Computed values

| compound | space group | case | theory | remark | static dielectric constant | expt. |
|---|---|---|---|---|---|---|
| Na2Al2S3Te | C2, #5 | - | r2SCAN | - | 8 | - |
| BaBr3 | P-1, #2 | - | PBEsol | - | 9 | - |
| La2Br4ICl | Amm2, #38 | - | PBEsol | - | 9 | - |
| ordered LiCl0.5Br0.5 | I-42d, #122 | - | PBEsol | - | 5 | - |
| CuBC4N4 | P-43m, #215 | -1.6% isotropic strain within the (001) plane | r2SCAN+D4 | - | 3 | - |
| Rb2LaBiTeS3 | Pm, #6 | - | r2SCAN | - | 25 | - |
| ZnS | P6_3mc, #186 | at p = 5 GPa | r2SCAN | - | 8 | ZnS (ZnS type) at ambient pressure: static permittivity 8.3 |
| monoclinic Cu2SiS3 | Cc | -1.5% biaxial strain in the (001) plane | PBEsol | doubtful | 11 | - |